rev-vdW-DF2 predicts that the band of the O-H stretch of weakly hydrogen-bonded OH bonded to Si (the higher in wavenumber of 2 such; 3 modes per cell) at the reacting site after the step O-SiMe3* + [AlMe2(OiPr)]2 → O-Al2Me3(OiPr)2* + SiMe4 (earlier: SiMe3(NMe2) binds at O-H and loses NMe2 as HNMe2) on hydroxylated (101) face of α-cristobalite SiO2 with 4.9 OH nm⁻² present as single silanols (1.6 nm² cell) (remark: such values missed their lab check in r2SCAN+rVV10; the product may have lower forms) has a harmonic vibrational frequency (intensity-weighted average) of 3614 1/cm.